DFT results

formula & case & method & remark & result \\
\hline
2H-WSe2 (space group P63/mmc) doped with 2.0×10²¹ cm⁻³ nitrogen occupying 6.25% of the selenium sites & bulk layered crystal, periodic array of neutral dopants, at the undoped r2SCAN+rVV10 lattice, site symmetry 3m & r2SCAN+rVV10 & not checked against measurements & mean nearest-neighbour distance of nitrogen 2.001 angstrom; displacement of the N atom from its ideal lattice site 0.67 angstrom; average distance from the original host atom to its nearest neighbors before substitution 2.533 angstrom \\
uncovered (111) face of rhodium & O atom (bonded to H and C) of intact adsorbed EtCOOH, θ = 1.01 nm⁻² & PBEsol ΔSCF on r2SCAN+rVV10 geometries & its lab check passed, but had no case like this & O 1s core-level binding energy relative to EF (calibrated against one experimental peak) 533.01 eV \\
low-density a-InGaZnO4 (ρ = 5.53 g/cm³) & O atom (bonded to 1 In, 1 Ga and 2 Zn; 3.98 Å from the defect) at interstitial H (charge +1; as a hydroxyl; nearest metals Zn at 2.3 Å, Ga at 2.4 Å, Zn at 2.8 Å, Zn at 2.9 Å and Zn at 3.1 Å) & HSE06 on r2SCAN geometries & such values missed their lab check; a learned potential made the glass; the sign means little, as η is near 1 & NQCC C_Q for ¹⁷O -2.63 MHz \\
clean NiAl(110) & C atom (in C3NiO3; bonded to O and Ni, and to Ni of the surface; one of 2 alike) of reacted Ni(CO)4 (split into C3NiO3 (on Al and Ni) and CO (on Ni)), θ = 1.08 nm⁻² & PBEsol ΔSCF on r2SCAN+rVV10 geometries & its lab check passed, but had no case like this; other products may be lower & C 1s core-level binding energy relative to EF (calibrated against one experimental peak) 285.94 eV \\
pseudomorphic Co on bare TiN(100) & 1 monolayer & r2SCAN+rVV10 & - & E_vac − EF 4.62 eV; shortest distance between the first layer and substrate N atoms 1.97 angstrom; Bader charge q per atom, first atomic layer 0.00 e; absolute value of the Hirshfeld-projected spin moment per atom, top layer 2.02 μB; surface-layer d-band centre with respect to the Fermi level -1.33 eV \\
amorphous Al2O3 with 7.2 OH/nm² & band of the symmetric Al-O stretch of OH bonded to two Al (mixed with the skeletal bend at Al bonded to five O; one mode per cell), 1.1 nm² supercell & rev-vdW-DF2 & one small patch, and a learned potential made the glass & avg. bond length (stretching bonds) 1.846 angstrom \\
gaseous SiH2 & name: silylene & ωB97M-V//ωB97X-D3(BJ) & - & energy of the relaxed cation relative to the cation at the neutral geometry -0.40 eV; E(anion, optimized) − E(anion, neutral geometry) -0.01 eV \\
ZB GaAs & Li at an interstitial site, Δμi = 0 for all elements, relative to the elemental phases & r2SCAN with HSE06 band edges & a lower state may be missing; not checked against measurements & defect formation energy at mid-gap -0.36 eV; energetically most favorable charge state, Fermi level halfway between VBM and CBM 1 e \\